Relaxed structures from a DFT study of Ga on Si's site near the interface of SiO2 on the polar faces of Al0.25Ga0.75N

They can include metastable forms and reference structures, such as a clean host or a free molecule. Learned potentials proposed many of the starting structures, and made any amorphous part.

A periodic cell (Al20Ga60H6N75O73Si32, net moment 1 μB), relaxed in r2SCAN:
266
Lattice="11.4786 0 0 -0.4415 11.4701 0 0.8757 -0.6175 24.9292" pbc="T T T"
N 8.502 7.167 0.483
N 2.296 8.829 0.464
N 4.631 11.055 0.59
N 9.409 4.148 0.693
N 3.298 5.71 0.735
N 0.164 6.435 0.722
N 5.426 7.927 0.693
N 6.245 4.889 0.756
N 7.794 10.318 0.846
N 1.887 0.411 0.881
N 10.381 1.125 0.936
N 7.231 1.897 0.874
N 1.04 3.388 0.86
N 10.759 9.558 0.857
N 4.139 2.691 0.96
Ga 10.297 7.706 1.236
Ga 4.099 9.295 1.22
Ga 3.754 0.842 1.313
Ga 8.037 5.402 1.256
Ga 1.924 7.024 1.281
Ga 7.229 8.507 1.304
Al 1.056 10.063 1.294
Ga 6.8 0.076 1.351
Ga 9.02 2.384 1.411
Ga 2.793 3.968 1.438
Ga 11.159 4.691 1.351
Al 5.025 6.17 1.384
Al 9.491 10.849 1.444
Al 0.6 1.651 1.466
Ga 5.917 3.164 1.506
N 8.046 5.449 3.249
N 10.284 7.721 3.219
N 4.117 9.226 3.227
N 1.112 9.984 3.211
N 6.786 0.087 3.305
N 3.738 0.854 3.291
N 0.637 1.644 3.331
N 11.18 4.688 3.297
N 5.017 6.219 3.286
N 1.983 7.013 3.268
N 7.171 8.483 3.259
N 9.455 10.794 3.318
N 8.985 2.404 3.357
N 5.921 3.205 3.42
N 2.819 3.996 3.373
Ga 1.962 0.328 3.884
Ga 10.335 1.123 3.937
Ga 9.401 4.21 3.931
Al 6.33 4.977 3.925
Al 3.274 5.75 3.915
Ga 0.173 6.483 3.88
Ga 8.526 7.223 3.898
Al 5.436 7.99 3.869
Al 2.394 8.762 3.889
Ga 10.793 9.501 3.87
Ga 7.672 10.272 3.92
Ga 4.585 11.02 3.921
Ga 7.221 1.871 3.972
Ga 4.134 2.652 3.951
Ga 1.042 3.435 3.955
N 1.954 0.343 5.832
N 6.339 4.978 5.824
N 3.248 5.761 5.82
N 5.429 8.031 5.784
N 2.42 8.743 5.817
N 10.792 9.516 5.818
N 10.335 1.115 5.872
N 7.207 1.841 5.91
N 4.13 2.652 5.895
N 1.01 3.448 5.889
N 9.457 4.218 5.881
N 0.201 6.456 5.856
N 8.539 7.251 5.854
N 7.638 10.312 5.879
N 4.614 11.011 5.89
Al 1.942 6.99 6.426
Al 6.779 0.089 6.489
Ga 3.717 0.841 6.486
Ga 0.633 1.624 6.478
Ga 8.997 2.399 6.462
Ga 5.915 3.19 6.492
Ga 2.799 3.964 6.456
Al 11.199 4.704 6.457
Ga 8.095 5.468 6.52
Ga 5.027 6.254 6.507
Ga 10.321 7.748 6.466
Ga 7.19 8.511 6.502
Al 4.157 9.26 6.46
Ga 1.073 10.034 6.466
Ga 9.448 10.782 6.454
N 11.203 4.679 8.346
N 1.947 6.969 8.328
N 6.776 0.112 8.386
N 3.694 0.891 8.445
N 0.671 1.583 8.425
N 8.998 2.388 8.383
N 2.831 3.927 8.399
N 10.301 7.778 8.415
N 4.199 9.239 8.374
N 1.089 10.099 8.43
N 9.461 10.771 8.39
N 5.885 3.234 8.451
N 8.053 5.45 8.474
N 5.077 6.255 8.508
N 7.152 8.486 8.469
Al 4.138 2.679 8.938
Ga 2.404 8.767 8.938
Ga 10.33 1.103 8.985
Ga 7.228 1.909 9.029
Ga 1.05 3.398 9.023
Ga 9.434 4.171 9.018
Ga 3.289 5.7 9.029
Ga 0.142 6.475 8.957
Ga 7.68 10.29 9.007
Ga 4.582 11.045 9.048
Al 1.98 0.371 9.062
Al 6.338 4.959 9.138
Ga 8.537 7.249 9.104
Ga 10.802 9.547 9.093
Al 5.439 8.019 9.164
N 4.101 2.741 10.784
N 10.328 1.123 10.887
N 9.457 4.109 10.928
N 0.178 6.497 10.884
N 2.395 8.691 10.865
N 7.714 10.303 10.916
N 2.013 0.4 11.001
N 7.276 1.92 10.979
N 1.01 3.325 10.983
N 3.219 5.73 11.027
N 8.56 7.25 11.043
N 4.553 11.031 11.04
N 6.334 4.942 11.103
N 10.85 9.588 11.086
Al 1.897 6.973 11.227
N 5.362 8.089 11.162
Ga 3.822 1.006 11.536
Ga 11.212 4.686 11.528
Ga 6.817 0.116 11.551
Al 0.579 1.548 11.559
Al 9.044 2.373 11.558
Ga 5.852 3.09 11.58
Ga 2.77 3.909 11.594
Ga 1.198 10.058 11.624
Ga 9.45 10.835 11.57
Ga 8.182 5.42 11.655
Ga 7.242 8.553 11.682
Al 3.959 9.356 11.707
Ga 4.995 6.231 11.811
Ga 10.348 7.758 11.75
O 5.077 1.954 12.999
O 2.523 9.806 13.088
O 11.778 1.05 13.202
O 9.337 2.161 13.249
H 2.785 3.754 13.155
O 7.024 -0.048 13.313
O 11.421 5.1 13.278
H 10.567 7.844 13.265
O 8.735 5.25 13.362
O 7.634 8.926 13.424
O 4.922 6.006 13.629
O 9.185 11.053 13.641
Si 10.338 1.113 13.943
Si 7.596 10.414 14.042
Si 10.111 5.224 14.201
O 3.1 7.641 14.457
Si 5.182 2.317 14.606
Si 2.976 9.255 14.619
O 4.443 9.864 14.632
O 6.341 3.494 14.659
Si 4.025 6.374 14.923
O 3.655 2.779 14.993
O 10.143 3.999 15.243
O 2.892 5.239 15.234
O 10.117 6.547 15.168
O 10.602 1.441 15.5
O 5.561 1.161 15.62
O 7.172 10.481 15.579
O 1.107 3.216 15.746
Si 2.633 3.752 15.814
O 7.721 5.649 15.812
O 1.954 9.533 15.842
Ga 5.393 10.838 15.845
Si 11.015 2.93 16.049
Si 7.073 4.138 15.975
O 4.91 6.652 16.298
Si 8.94 6.684 16.257
O 8.667 8.279 16.5
O 10.98 9.607 16.611
O 8.063 3.066 16.672
O 5.854 4.344 17.026
Si 1.018 9.363 17.168
Si 9.526 9.402 17.315
O 3.012 3.746 17.36
O 4.538 10.395 17.374
O 10.517 3.021 17.598
Si 5.514 5.819 17.6
O 8.753 10.798 17.598
O 9.418 6.149 17.711
O 1.116 7.898 17.91
Si 8.938 2.967 18.045
O 1.421 10.504 18.267
O 6.859 6.323 18.415
Si 3.124 4.571 18.731
O 4.353 5.631 18.7
O 8.673 1.592 18.83
O 9.895 8.909 18.823
O 6.87 -0.292 18.935
Si 8.429 0.002 18.876
Si 8.353 5.791 18.881
Si 4.847 10.893 18.86
O 8.455 4.174 19.034
O 1.801 5.482 18.962
O 4.536 0.843 19.18
Si 1.368 7.015 19.274
Si 1.664 -0.409 19.789
O 3.404 3.389 19.784
O 4.431 9.674 19.876
O 2.122 1.129 19.996
Si 3.604 1.814 20.091
O 2.579 7.732 20.07
O 8.844 6.504 20.243
O 11.529 6.859 20.232
Si 9.919 9.849 20.157
O 8.612 10.786 20.215
O 11.156 10.883 20.196
Si 3.231 9.047 20.753
O 2.084 10.188 20.841
Si 10.138 7.12 21.012
O 9.995 8.713 21.292
O 4.333 1.901 21.532
O 5.818 -0.249 22.076
O 3.626 8.633 22.282
O 10.069 6.444 22.519
Si 5.259 1.154 22.599
O 5.348 4.165 23.25
O 6.154 8.63 23.162
O 11.477 4.281 23.29
O 1.522 7.315 23.277
O 6.455 1.928 23.387
O 10.213 1.908 23.389
O 8.784 4.092 23.392
O 2.755 4.701 23.356
O 7.398 6.244 23.401
O 1.566 0.882 23.511
Ga 6.03 10.37 23.518
O 8.218 -0.569 23.572
O 4.689 6.594 23.552
O 8.743 8.321 23.575
Si 2.678 8.372 23.581
O 10.354 10.34 23.619
O 4.152 0.621 23.744
Ga 7.023 3.711 23.735
Ga 1.191 5.567 23.693
Si 8.959 6.733 23.665
O 1.99 9.857 23.701
Si 10.215 3.453 23.803
Si 6.154 7.23 23.843
Ga 11.297 0.583 23.88
Si 4.208 5.066 23.86
Si 2.728 -0.062 24.048
Si 8.88 9.85 24
H 8.069 1.254 24.777
H 1.945 2.759 24.763
H 11.581 9.035 24.764
H 5.109 2.119 24.876

A periodic cell (Al20Ga60H6N75O73Si32, charge -1), relaxed in r2SCAN:
266
Lattice="11.4786 0 0 -0.4415 11.4701 0 0.8757 -0.6175 24.9292" pbc="T T T"
N 8.509 7.163 0.471
N 2.307 8.828 0.454
N 4.638 11.053 0.587
N 9.417 4.146 0.682
N 6.25 4.884 0.747
N 3.303 5.705 0.73
N 0.172 6.434 0.715
N 5.431 7.922 0.69
N 10.768 9.557 0.846
N 7.802 10.318 0.84
N 1.897 0.41 0.866
N 10.39 1.123 0.926
N 7.239 1.895 0.865
N 1.047 3.386 0.853
N 4.144 2.686 0.951
Ga 10.305 7.705 1.236
Ga 4.107 9.292 1.225
Ga 3.76 0.838 1.321
Ga 8.043 5.398 1.252
Ga 1.932 7.023 1.282
Ga 7.235 8.505 1.302
Al 1.065 10.061 1.29
Ga 6.807 0.076 1.354
Ga 9.028 2.383 1.408
Ga 2.799 3.964 1.441
Ga 11.166 4.69 1.351
Al 5.03 6.164 1.385
Al 9.501 10.847 1.444
Al 0.61 1.648 1.464
Ga 5.921 3.16 1.503
N 8.05 5.445 3.239
N 10.292 7.719 3.213
N 4.122 9.225 3.222
N 1.119 9.982 3.202
N 6.79 0.086 3.3
N 3.741 0.852 3.289
N 0.645 1.642 3.324
N 8.992 2.403 3.348
N 11.188 4.687 3.291
N 5.021 6.216 3.281
N 1.99 7.014 3.261
N 7.175 8.48 3.251
N 9.464 10.793 3.312
N 5.923 3.203 3.411
N 2.824 3.996 3.37
Ga 1.965 0.324 3.895
Ga 10.343 1.123 3.939
Ga 9.409 4.208 3.932
Al 6.334 4.974 3.925
Al 3.277 5.75 3.923
Ga 0.183 6.481 3.887
Ga 8.532 7.22 3.896
Al 5.439 7.988 3.873
Al 2.399 8.762 3.894
Ga 10.803 9.5 3.876
Ga 7.678 10.271 3.918
Ga 4.589 11.019 3.93
Ga 7.227 1.872 3.972
Ga 4.137 2.65 3.96
Ga 1.047 3.432 3.963
N 1.955 0.336 5.834
N 6.339 4.975 5.815
N 3.247 5.767 5.821
N 8.544 7.246 5.843
N 5.429 8.031 5.781
N 2.425 8.746 5.812
N 10.802 9.515 5.819
N 10.341 1.118 5.866
N 7.211 1.843 5.902
N 4.13 2.65 5.894
N 1.013 3.445 5.889
N 9.466 4.217 5.875
N 0.216 6.455 5.854
N 7.641 10.314 5.866
N 4.614 11.01 5.889
Al 6.783 0.091 6.486
Ga 3.712 0.84 6.503
Ga 0.639 1.62 6.494
Ga 9.002 2.4 6.467
Ga 5.915 3.189 6.5
Ga 2.8 3.969 6.472
Al 11.207 4.707 6.47
Ga 8.095 5.462 6.517
Ga 5.027 6.251 6.518
Al 1.952 7.004 6.453
Ga 10.329 7.741 6.465
Ga 7.195 8.51 6.495
Al 4.155 9.258 6.476
Ga 1.085 10.027 6.496
Ga 9.452 10.784 6.451
N 6.78 0.117 8.371
N 3.682 0.887 8.449
N 0.677 1.576 8.432
N 8.999 2.389 8.382
N 5.882 3.229 8.449
N 2.832 3.939 8.4
N 11.213 4.69 8.35
N 1.962 7.006 8.35
N 10.306 7.763 8.398
N 7.16 8.487 8.447
N 4.199 9.239 8.384
N 9.458 10.777 8.375
N 8.048 5.436 8.46
N 5.077 6.251 8.503
N 1.097 10.087 8.456
Ga 10.333 1.104 8.988
Ga 7.226 1.909 9.034
Al 4.128 2.68 8.951
Ga 1.056 3.399 9.044
Ga 9.444 4.174 9.021
Ga 0.168 6.488 8.984
Ga 7.676 10.293 8.997
Al 1.974 0.357 9.105
Al 6.332 4.955 9.144
Ga 3.279 5.715 9.065
Ga 8.541 7.235 9.079
Ga 2.426 8.786 9.054
Ga 10.789 9.535 9.079
Ga 4.586 11.05 9.052
Al 5.451 8.016 9.158
N 4.092 2.729 10.779
N 10.323 1.126 10.889
N 9.464 4.111 10.927
N 0.211 6.524 10.905
N 7.699 10.306 10.905
N 7.272 1.923 10.984
N 1.017 3.326 10.978
N 3.213 5.751 11.035
N 8.559 7.217 10.998
N 2.452 8.752 11.015
N 10.789 9.562 11.026
N 4.578 11.05 11.008
N 1.991 0.373 11.051
N 6.324 4.934 11.108
N 5.412 8.072 11.117
Al 1.919 7.017 11.345
Ga 3.814 0.992 11.532
Ga 11.233 4.696 11.517
Ga 9.44 10.827 11.529
Ga 6.812 0.122 11.553
Al 0.575 1.563 11.577
Al 9.037 2.379 11.553
Ga 5.824 3.082 11.577
Ga 8.18 5.409 11.649
Ga 7.266 8.522 11.628
Ga 2.771 3.909 11.651
Ga 10.327 7.753 11.74
Ga 1.082 10.022 11.719
Ga 4.986 6.239 11.803
Al 4.115 9.368 11.797
O 5.055 1.945 13.008
O 11.713 1.096 13.216
H 2.824 3.804 13.167
O 6.93 -0.187 13.321
O 9.239 2.118 13.252
O 11.42 5.093 13.272
H 10.389 7.786 13.256
O 8.714 5.237 13.363
O 7.646 8.839 13.384
O 1.14 9.423 13.447
O 3.73 9.715 13.516
O 4.865 6.125 13.633
O 9.131 11.025 13.634
Si 10.271 1.095 13.939
Si 7.579 10.318 13.997
Si 10.103 5.21 14.176
Si 2.441 9.092 14.341
O 2.816 7.506 14.452
Si 5.158 2.323 14.605
O 6.268 3.556 14.622
Si 3.905 6.373 14.905
O 3.646 2.671 15.094
O 10.127 3.972 15.208
O 2.897 5.144 15.249
O 10.125 6.513 15.173
O 10.518 1.413 15.505
O 7.145 10.297 15.545
O 5.681 1.194 15.586
O 1.076 3.141 15.75
Si 2.61 3.668 15.826
O 7.674 5.708 15.786
Si 7.013 4.202 15.922
O 2.102 9.505 15.896
Si 10.974 2.9 16.029
Ga 5.585 11 15.99
Si 8.933 6.693 16.226
O 4.798 6.706 16.282
O 8.723 8.299 16.457
O 8.001 3.125 16.622
O 11.051 9.62 16.595
O 5.795 4.399 16.979
Si 1.087 9.348 17.152
Si 9.584 9.418 17.263
O 4.519 10.37 17.266
O 2.919 3.711 17.395
O 8.788 10.818 17.521
O 10.453 3.026 17.576
Si 5.438 5.865 17.559
O 9.36 6.159 17.697
O 1.125 7.878 17.904
Si 8.869 2.998 17.994
O 1.465 10.476 18.281
O 6.79 6.358 18.388
O 8.576 1.603 18.746
Si 3.088 4.558 18.736
O 4.294 5.644 18.674
O 6.865 -0.362 18.772
Si 8.424 0.003 18.785
O 9.906 8.937 18.785
Si 4.822 10.852 18.778
Si 8.28 5.81 18.851
O 8.379 4.188 19.004
O 1.767 5.46 19.022
O 4.548 0.815 19.122
Si 1.343 7.007 19.277
Si 1.678 -0.417 19.786
O 3.438 3.382 19.783
O 4.406 9.648 19.804
O 2.143 1.124 19.973
Si 3.631 1.798 20.053
O 2.544 7.732 20.084
Si 9.908 9.868 20.12
O 8.606 10.821 20.139
O 8.787 6.517 20.216
O 11.482 6.883 20.21
O 11.165 10.879 20.19
Si 3.227 9.042 20.739
O 2.103 10.203 20.854
Si 10.084 7.134 20.98
O 9.928 8.73 21.256
O 4.38 1.869 21.483
O 5.828 -0.278 22.07
O 3.645 8.628 22.261
O 10.04 6.452 22.485
Si 5.28 1.135 22.578
O 5.348 4.15 23.249
O 6.157 8.622 23.162
O 11.47 4.303 23.275
O 1.542 7.312 23.263
O 6.473 1.915 23.362
O 10.237 1.912 23.371
O 8.786 4.081 23.381
O 2.759 4.691 23.351
O 7.399 6.24 23.397
O 1.575 0.873 23.495
O 4.692 6.585 23.544
Ga 6.038 10.361 23.526
O 8.226 -0.573 23.56
O 8.745 8.321 23.573
Si 2.699 8.369 23.569
O 10.361 10.338 23.604
O 4.159 0.63 23.72
Ga 7.026 3.697 23.731
Ga 1.202 5.568 23.691
Si 8.957 6.733 23.657
O 2.014 9.855 23.683
Si 10.222 3.455 23.795
Si 6.155 7.223 23.845
Ga 11.308 0.581 23.877
Si 4.212 5.056 23.86
Si 2.741 -0.063 24.035
Si 8.889 9.849 23.996
H 8.075 1.249 24.769
H 1.956 2.76 24.757
H 11.591 9.032 24.754
H 5.103 2.11 24.866

A periodic cell (Al20Ga60H6N75O73Si32, charge -1), relaxed in r2SCAN:
266
Lattice="11.4786 0 0 -0.4415 11.4701 0 0.8757 -0.6175 24.9292" pbc="T T T"
N 8.504 7.179 0.469
N 2.288 8.839 0.466
N 4.638 11.062 0.583
N 9.408 4.157 0.682
N 6.247 4.902 0.749
N 3.301 5.72 0.724
N 0.163 6.44 0.72
N 5.428 7.941 0.683
N 7.797 10.333 0.831
N 1.877 0.412 0.895
N 10.381 1.133 0.926
N 7.233 1.906 0.865
N 1.039 3.395 0.856
N 10.753 9.566 0.855
N 4.139 2.703 0.961
Ga 10.296 7.714 1.241
Ga 4.101 9.306 1.223
Ga 3.756 0.849 1.309
Ga 8.04 5.414 1.255
Ga 1.923 7.028 1.284
Ga 7.232 8.521 1.3
Al 1.047 10.066 1.311
Ga 6.802 0.086 1.353
Ga 9.021 2.393 1.411
Ga 2.792 3.979 1.436
Ga 11.156 4.697 1.354
Al 5.027 6.182 1.381
Al 9.491 10.859 1.448
Al 0.596 1.66 1.474
Ga 5.921 3.174 1.504
N 8.05 5.457 3.241
N 10.285 7.73 3.218
N 7.176 8.491 3.248
N 4.12 9.234 3.22
N 1.109 9.988 3.213
N 6.791 0.094 3.299
N 3.741 0.862 3.283
N 0.633 1.654 3.33
N 8.988 2.411 3.35
N 11.179 4.697 3.292
N 5.022 6.227 3.278
N 1.985 7.021 3.258
N 9.457 10.803 3.315
N 5.929 3.214 3.41
N 2.82 4.008 3.364
Ga 1.962 0.336 3.882
Ga 10.333 1.13 3.949
Ga 4.14 2.664 3.945
Ga 9.402 4.215 3.938
Al 6.336 4.983 3.929
Al 3.277 5.761 3.915
Ga 0.176 6.491 3.885
Ga 8.527 7.23 3.904
Al 5.443 7.997 3.87
Al 2.395 8.769 3.889
Ga 10.791 9.51 3.886
Ga 7.675 10.278 3.926
Ga 4.59 11.03 3.924
Ga 7.225 1.878 3.978
Ga 1.043 3.445 3.958
N 1.952 0.349 5.817
N 6.349 4.977 5.82
N 3.253 5.778 5.808
N 5.443 8.036 5.776
N 2.424 8.752 5.802
N 10.793 9.525 5.829
N 10.331 1.119 5.875
N 7.213 1.842 5.907
N 4.142 2.668 5.874
N 1.014 3.46 5.88
N 9.459 4.219 5.88
N 0.209 6.465 5.85
N 8.541 7.254 5.853
N 7.644 10.313 5.873
N 4.622 11.021 5.885
Al 1.95 7.005 6.435
Al 4.161 9.261 6.449
Al 6.797 0.09 6.5
Ga 3.713 0.862 6.465
Ga 0.632 1.633 6.476
Ga 8.997 2.402 6.486
Ga 5.926 3.19 6.507
Ga 2.808 3.978 6.45
Al 11.201 4.715 6.462
Ga 8.1 5.471 6.535
Ga 5.035 6.256 6.511
Ga 10.323 7.75 6.474
Ga 7.2 8.52 6.523
Ga 1.084 10.04 6.473
Ga 9.442 10.789 6.48
N 11.204 4.697 8.337
N 1.961 6.997 8.33
N 4.206 9.237 8.341
N 6.807 0.098 8.389
N 3.682 0.923 8.398
N 0.671 1.599 8.404
N 8.994 2.383 8.402
N 2.85 3.946 8.372
N 10.303 7.772 8.41
N 1.105 10.108 8.433
N 9.449 10.775 8.41
N 5.907 3.22 8.46
N 8.064 5.447 8.481
N 5.093 6.247 8.489
N 7.169 8.491 8.484
Al 4.144 2.697 8.941
Al 1.979 0.398 9.039
Ga 10.343 1.107 9.013
Ga 1.067 3.424 9.004
Ga 9.446 4.164 9.039
Ga 3.298 5.712 9.037
Ga 0.161 6.488 8.968
Ga 2.436 8.785 8.979
Ga 4.57 11.065 8.972
Ga 7.235 1.88 9.079
Al 6.349 4.952 9.149
Ga 8.545 7.241 9.128
Ga 10.799 9.544 9.077
Ga 7.688 10.279 9.098
Al 5.441 8.016 9.157
N 4.116 2.764 10.775
N 10.366 1.129 10.894
N 1.053 3.378 10.918
N 9.469 4.082 10.944
N 0.217 6.519 10.889
N 2.465 8.745 10.935
N 4.511 11.101 10.872
N 1.999 0.428 10.992
N 3.234 5.753 11.004
N 10.864 9.564 11.026
N 7.276 1.838 11.058
N 6.35 4.919 11.108
N 8.582 7.224 11.067
N 5.369 8.061 11.087
N 7.729 10.258 11.051
Al 1.939 7.01 11.25
Ga 3.815 1.031 11.483
Al 0.602 1.647 11.546
Ga 11.243 4.688 11.509
Ga 1.195 10.071 11.471
Ga 6.744 0.008 11.585
Al 9.063 2.332 11.606
Ga 5.852 3.064 11.592
Ga 2.783 3.934 11.642
Ga 8.199 5.386 11.681
Ga 10.38 7.762 11.745
Ga 7.211 8.46 11.72
Ga 9.509 10.835 11.668
Ga 4.997 6.231 11.787
Al 4.149 9.483 11.811
O 5.097 1.862 13
O 5.592 10.339 12.969
O 0.402 1.524 13.241
H 2.836 3.814 13.156
O 2.886 9.771 13.23
O 9.253 2.029 13.29
O 11.422 5.112 13.256
H 10.522 7.875 13.265
O 8.719 5.14 13.389
O 9.675 11.018 13.481
O 4.879 5.973 13.61
O 7.009 8.282 13.565
Si 10.446 1.089 13.893
Si 10.119 5.154 14.185
Si 6.19 9.476 14.238
O 2.977 7.46 14.528
Si 5.167 2.24 14.61
O 6.268 3.479 14.647
Si 3.076 9.059 14.692
Si 3.995 6.232 14.927
O 3.658 2.603 15.086
O 10.105 6.483 15.148
O 4.675 9.304 15.055
O 10.204 3.938 15.231
O 2.925 5.074 15.287
O 6.89 10.287 15.42
O 5.683 1.08 15.543
O 10.623 1.357 15.495
O 1.129 3.106 15.84
O 7.68 5.619 15.805
Si 2.658 3.594 15.87
Si 7.045 4.103 15.938
O 2.06 9.497 15.872
Si 11.027 2.832 16.039
Si 8.92 6.637 16.212
Ga 5.387 10.923 16.218
O 4.894 6.554 16.294
O 8.659 8.238 16.43
O 11.017 9.555 16.526
O 8.063 3.035 16.597
O 5.867 4.269 17.051
Si 1.037 9.345 17.14
Si 9.538 9.378 17.187
O 3.032 3.635 17.431
O 8.702 10.755 17.434
O 4.227 10.512 17.497
O 10.494 2.946 17.587
Si 5.504 5.743 17.602
O 9.393 6.124 17.68
O 1.139 7.895 17.911
Si 8.912 2.923 17.979
O 1.355 10.508 18.247
O 6.839 6.279 18.416
O 6.806 -0.377 18.669
Si 8.383 -0.053 18.718
O 8.584 1.537 18.734
O 4.35 5.57 18.715
O 9.901 8.926 18.718
Si 3.105 4.529 18.754
Si 8.339 5.741 18.846
O 1.791 5.466 18.946
Si 4.766 10.922 18.95
O 8.434 4.121 18.984
Si 1.375 7.001 19.265
O 4.612 0.909 19.363
Si 1.607 -0.431 19.774
O 3.338 3.401 19.883
O 2.114 1.09 20.01
O 4.427 9.691 19.961
O 2.602 7.694 20.071
Si 9.867 9.833 20.066
O 8.526 10.731 20.07
Si 3.559 1.834 20.194
O 8.85 6.442 20.211
O 11.53 6.874 20.222
O 11.089 10.889 20.173
Si 3.196 9.024 20.773
O 2.01 10.127 20.811
Si 10.118 7.106 20.976
O 9.918 8.702 21.207
O 4.22 1.926 21.666
O 5.826 -0.205 22.068
O 3.599 8.642 22.302
O 10.059 6.461 22.497
Si 5.237 1.166 22.641
O 6.151 8.647 23.144
O 5.356 4.198 23.228
O 11.469 4.299 23.275
O 2.757 4.718 23.346
O 1.503 7.322 23.283
O 6.432 1.948 23.416
O 10.23 1.919 23.372
O 8.78 4.089 23.375
O 7.401 6.265 23.391
O 8.221 -0.556 23.548
O 1.583 0.891 23.51
O 4.687 6.614 23.548
Ga 6.031 10.387 23.509
O 8.75 8.342 23.558
Si 2.655 8.378 23.603
O 10.358 10.355 23.592
Ga 7.02 3.732 23.74
Ga 1.189 5.571 23.698
Si 8.961 6.755 23.654
O 1.959 9.861 23.706
O 4.173 0.564 23.793
Si 10.213 3.462 23.795
Si 6.153 7.249 23.836
Ga 11.308 0.594 23.877
Si 4.211 5.083 23.852
Si 8.886 9.869 23.988
Si 2.72 -0.069 24.07
H 8.071 1.262 24.769
H 1.943 2.763 24.76
H 11.579 9.043 24.764
H 5.123 2.137 24.879
